DFT results

When Au substituting for W in 2H-WSe2 is calculated with HSE06 (remark: spin-orbit coupling matters here, and is left out; less sure for a partly filled d or f shell), the transition level ε(0/+1) measured from the VBM is 0.23 eV, the transition level ε(0/+1) measured down from the CBM is 1.29 eV, the transition level ε(-1/0) measured from the VBM is 0.88 eV and the transition level ε(-1/0) measured down from the CBM is 0.64 eV.
When the reaction RuO4 → RuO3* + O* at a full inhibitor layer of pyrrole (bound by pyrrole → C4H4N* + ½ H2; 4.0 per nm²) on bare Cu(111) (1.48 nm² cell) is calculated with optB88-vdW//r2SCAN+rVV10 (remark: not checked against measurements; the inhibitors move aside, over an unknown barrier), the reaction energy from the separated reactants to the adsorbed products is -1.85 eV.
When the etch step (*N)2(*NH)SiF + HF(g) → (*N)2SiF2···*NH2 (HF adding across the Si-N back bond (to *NH); biaxially strained by +2%) on (0001) surface of β-Si3N4 terminated by NH2 (6.0 nm⁻²) and NH (6.0 nm⁻²) (computational cell spanning 1.56 nm² in the surface plane) is calculated with r2SCAN+rVV10, the change in outward dipole moment per cell from the initial surface to the adsorbed products is -0.14 e Å.
When V_Pt defect in a suspended 1T-PtS2 monolayer is calculated with rev-vdW-DF2 (remark: not checked against measurements), the E_f(q = 0), μ_Pt = μ(fcc Pt) is 3.80 eV, the formation energy in charge state 0 with the chemical potentials at the Pt-rich limit is 3.80 eV and the formation energy in charge state 0 with the chemical potentials at the S-rich limit is 2.80 eV.
When wurtzite Al0.67Sc0.33N with 8.33% of the anions replaced by P (fully relaxed, one Al32Sc16P4N44 SQS, lowest unconstrained polarization switching pathway found for 48 f.u.) is calculated with HSE06 on r2SCAN+rVV10 geometries, the theoretical band-gap energy (at the transition state) is 2.75 eV.
We ran r2SCAN on a Zn atom (bonded to 4 O and 1 H; to 4 O without the defect; 2.06 Å from the defect) at interstitial H (charge -1; as H on metal; nearest metals Ga at 1.6 Å, Zn at 2.1 Å, Ga at 2.6 Å, Zn at 2.7 Å and Ga at 3.1 Å) in amorphous phase of In-Ga-Zn-O with 1:1:2 cation stoichiometry (remark: not checked against measurements; a learned potential made the glass; usually not the lowest form at this charge; without the cell's charged background, about 0.2 eV higher per unit of positive charge; with the core hole its sign may differ) and found that its Zn 1s BE shift (initial state only) vs. mean Zn BE of the defect-free film is -0.36 eV and its initial-state Zn 1s core-level binding energy shift relative to the same atom in the defect-free structure is -0.06 eV.
When interstitial O in non-crystalline In-Ga oxide of metal ratio In:Ga = 1:2 (charge 0, as a peroxide ion, with O bonded to Ga at 1.95 Å, In at 2.36 Å, and O bonded to Ga at 1.91 Å, In at 2.17 Å) is calculated with r2SCAN (remark: a learned potential made the glass), the d(O–O) is 1.519 angstrom, the highest harmonic wavenumber of the defect with the host atoms frozen is 852 cm^-1 and the average Bader charge of those O atoms is -0.71 e.
When a shorted FeCAP made of (001)-oriented Pca21 Hf0.5Zr0.5O2 and Mo(110) electrodes (t = 8 cation layers, ordered alloy, bcc Mo strained to film, monodomain, abrupt interfaces, P = 0 for cubic fluorite, +1/2 O per outermost cation at top interface, P down (away from top)) is calculated with PBEsol with a finer k-mesh on r2SCAN+rVV10 geometries (remark: the same calculation in HSE06 missed its lab check), the E_C − E_F at the interface that the polarisation points away from is 1.18 eV, the Schottky barrier for electrons Φ_Bn (P toward the contact) is 1.17 eV, the hole Schottky barrier height with polarization pointing away from the interface is 2.85 eV and the Schottky barrier for holes Φ_Bp (P toward the contact) is 2.86 eV.
When the mean line of the regular Si atoms inside the amorphous SiO2 on the channel's lower face in a stack of ZrO2/SiO2/Si(001) is calculated with PBEsol on HSE06 geometries (remark: one small model of the interface; the frozen core made Si's shifts 12% too large in test molecules), the atom-to-atom standard deviation σ of the Si 2p chemical shift (initial state) is 0.51 eV.
We ran r2SCAN on substitutional Cl on the O site in amorphous Ga-Zn-O (Ga:Zn = 1:5) (Fermi energy set to the CBM, with respect to ½Cl2 and ½O2) (remark: a learned potential made the glass; not checked against measurements) and found that its site-to-site variation (standard deviation) of ΔH_f for the defect with charge +1 is 0.59 eV.
We ran transition-state theory on ωB97M(2)//PBE0-D3(BJ) on the gas-phase reaction BiH2(NMe2) → BiH3 + MeN=CH2 (remark: not checked against measurements) and found that its log10(k∞/s⁻¹) at 200 °C is -16.8, its log10(k∞/s⁻¹) at 300 °C is -11.5 and its log10(k∞/s⁻¹) at 400 °C is -7.8.
When the elementary step HF* + O* ⟶ OH* + F* on O-precovered Mo(110) at 6.2 O per nm² (1.12 nm² of surface per periodic cell) is calculated with rev-vdW-DF2, the F-H bond length in the transition state (breaking bond) is 1.13 angstrom, the forming H-O bond distance at the TS is 1.25 angstrom, the abs(ν_imag) at the TS, rigid slab is 426 cm^-1, the net QTAIM charge on the adsorbate in the transition state is -1.18 e and the zero-point vibrational energy correction to the forward reaction barrier is -0.07 eV.
We ran LC-ωPBE-D3(BJ)/SMD//B3LYP-D4 on the wet-etch step in which aqueous F⁻ breaks the Nb-N bond of NbO(OH)2-NHNbO(OH)2 (a surface cluster model of surface-oxidized niobium nitride) (plus 3 explicit H2O, etchant conc. 1 M, route beginning with attachment of the incoming group to the metal) (remark: this method missed its lab check; the vibrations don't confirm a saddle; the metal has fewer neighbors than in many solids, so may react far more easily than its film; the metal may hold too few waters; ωB97M-V's barriers on metals are below measured ones; forms with a further bridge, which can be much lower, were left out) and found that its Gibbs free energy barrier at 25 °C (largest rise from the reactants or any preceding minimum) is 53.5 kJ mol⁻¹ and its log10 k (Eyring, per bond, k in s⁻¹, 25 °C, 1 M etchant) is 3.4.
When the elementary step SiH2Cl2* + * → SiHCl2* + H* on Rh(211) is calculated with harmonic transition-state theory on rev-vdW-DF2 (remark: this method missed its lab check on barriers; it probably has a faster way to split; the saddle is mainly another motion than the bond's breaking; further bonds break past the saddle), the log10(k_1/s⁻¹), forward step, T = 200 °C is 12.3, the log10(k_1/s⁻¹), forward step, T = 300 °C is 12.3, the log10(k_1/s⁻¹), forward step, T = 400 °C is 12.4, the log10 of the reverse rate constant in s⁻¹ at 300 °C, per site at unit coverages is -3.3 and the log10 γ at 300 °C, γ = reaction probability per gas-surface collision is 0.0.
We ran r2SCAN+rVV10 on a rutile cell of 8 TiO2 formula units with 2 Ti replaced with Al and 1 O atom removed ((001) film, biaxial strain ε = +1%, minimum-energy configuration among those sampled, Cm space group, ideal rutile coordinates with a ≤ b) (remark: not checked against measurements; undoped rutile TiO2 comes out much too soft; includes local shifts around the defects) and found that its mean polar off-centring of titanium along the a axis is 0.044 angstrom, its site-averaged Ti polar displacement δ_b is 0.044 angstrom, its average polar displacement of Ti along c is 0.041 angstrom and its ionic dipole moment per unit volume from formal charges is 13.5 μC cm⁻².
We ran PBEsol on HSE06 geometries on interstitial B in BN [F-43m] (charge +2, spin 1/2, about C3v symmetry, nucleus: N with 4 B at 1.57 Å, 2.26 Å from the atom with the most spin) (remark: this charge is never the stable one) and found that its ¹⁴N isotropic hyperfine coupling constant is 19.6 MHz, its dipolar hyperfine coupling T of ¹⁴N (A∥ = A_iso + 2T) is 0.46 MHz, its ¹⁴N NQCC is -0.29 MHz and its net unpaired spin inside the atomic Voronoi polyhedron is 0.013 electrons.